First-principles data

formula & symmetry & functional & cell volume per atom [Å3/atom] \\
\hline
LiMg3CoO5 & R3m & r²SCAN+rVV10 & 8.9 \\